Calculated properties

When C14H12O3N4 in P2_1, monoclinic is calculated with r2SCAN+D4, the volume per atom is 9.1 A^3/atom.
We ran r2SCAN+rVV10 on KLi2(OH)3 in Cmcm and found that its volume per atom is 9.7 A^3/atom.
When MgCr3VS8 in R3m, rhombohedral is calculated with r²SCAN, the volume per atom is 18.8 A^3/atom.
We ran r²SCAN on Na2TaH6 in P-62m, hexagonal and found that its volume per atom is 9.3 A^3/atom.
When HfZr5N6 in P63/mcm is calculated with r²SCAN, the volume per atom is 12.0 A^3/atom.
When Mn3Co4Ge in I4/mmm, tetragonal is calculated with r²SCAN, the volume per atom is 11.5 A^3/atom.
We ran HSE on Ra2CuTeO6 in I4/mmm and found that its volume per atom is 14.3 A^3/atom.
We ran vdW-DF-cx on NdRuBr in C2/m, monoclinic and found that its volume per atom is 27.4 A^3/atom.